Calculated properties

the reaction SiH3CH3* → CH3* + SiH3* on Ni-terminated δ-Ni2Si(100) (axes b < a < c) precovered with 2.9 CH2CHCH2 per nm², 1.05 nm² cell; harmonic transition-state theory on rev-vdW-DF2 (remark: this method missed its lab check on clean surfaces' barriers; the barrier may be too high, as the path starts above the reactants' lowest state; the layer rearranges into a higher form than its reference, and a lower one may exist; an earlier saddle may be higher); log₁₀ of the reaction probability per gas-surface collision at 300 °C, without blocking by the layer -4.6
cleavage of the Si–O bond in Si(OSiH₃)₂(CH₃)-OSiH₃, a molecular model of low-k organosilicate glass, by aqueous H₃PO₄ + H₃O⁺, 3 more waters included explicitly, 1 mol dm⁻³ etchant with its components already associated, proceeds directly with no adduct; ωB97M-V/SMD//B3LYP-D4 (remark: this method missed its lab check; the change with temperature is unreliable); overall free-energy barrier ΔG‡ (80 °C, largest climb from the reactants or any earlier minimum) 90.7 kJ mol⁻¹; log10 of the per-bond transition state theory rate in s⁻¹ at 80 °C with 1 M preformed etchant complex -0.5; overall free-energy barrier ΔG‡ (160 °C, largest climb from the reactants or any earlier minimum) 107.4 kJ mol⁻¹; log10 of the per-bond transition state theory rate in s⁻¹ at 160 °C with 1 M preformed etchant complex 0.0